## Cu3PTe4 (Pmn21)
r2SCAN+rVV10 results
principal component of the electric field gradient at the phosphorus site: 0.26 ×10²¹ V/m²
EFG asymmetry (P): 0.93

## VBrCl3 (P2_1/m, #11)
r2SCAN+U+rVV10 results
valence-band separation Ev1 − Ev2 within the VBM spin channel: 0.16 eV